Simulation summary

Formula & Space group & Theory & Remark & Result \\
\hline
GaCo$_2$Ge & Fm$\bar{3}$m & PBEsol & - & C12 151.5 GPa; C44 59.15 GPa; largest atomic spin magnetic moment 0.627 Bohr magnetons; ν (Hill average) 0.360; polycrystalline longitudinal elastic wave velocity v$_l$ 5.398 km/s; polycrystalline transverse sound velocity 2.527 km/s \\
ZnRuMnV & F$\bar{4}$3m & PBEsol & doubtful & C12 175.4 GPa; C44 114.2 GPa; largest atomic spin magnetic moment 2.264 Bohr magnetons; ν (Hill average) 0.332; polycrystalline longitudinal elastic wave velocity v$_l$ 5.852 km/s; polycrystalline transverse sound velocity 2.932 km/s \\
ZnNi$_2$Co & I4/mmm & PBEsol & - & C12 166.9 GPa; C13 169.8 GPa; C33 267.1 GPa; C44 122.3 GPa; largest atomic spin magnetic moment 1.513 Bohr magnetons; ν (Hill average) 0.316 \\
CoRuHfSc & P4mm & PBEsol & - & C12 114.5 GPa; C13 88.94 GPa; C33 284.6 GPa; C44 63.55 GPa; ν (Hill average) 0.295; polycrystalline longitudinal elastic wave velocity v$_l$ 5.113 km/s \\